DFT results

crystal; system; functional; remark; result
amorphous SiO2 with 4.1 OH per nm²; "C atom (in a molecule with no bond to the surface; bonded to O and Co; one of 6 alike) of intact adsorbed dicobalt hexacarbonyl tert-butylacetylene, coverage 0.69 per nm²"; HSE06 ΔSCF on r2SCAN+rVV10 geometries; "not checked against measurements; one small patch, and a learned potential made the glass; the surface is metastable, as it has a lower form; less sure, as electrons probably drifted into a level that the hole pulls down"; core-level C 1s binding-energy shift (relative to C bonded to O and Co in gaseous CCTBA, a mean over 6 such atoms) -0.55 eV
hydroxylated monoclinic HfO2(-111), with 2.3 terminal OH and 2.3 bridging OH per nm²; "C atom (in C11H19O2; bonded to 3 H and C; one of 6 alike) of reacted 2,2,6,6-tetramethyl-3,5-heptanedione (enol) (split into C11H19O2 (on Hf) and H (on O)), coverage 0.57 per nm²"; PBEsol ΔSCF on r2SCAN+rVV10 geometries; "not checked against measurements; other products may be lower"; core-level C 1s binding-energy shift (relative to C bonded to 3 H and C in gaseous Hthd, a mean over 6 such atoms) -0.50 eV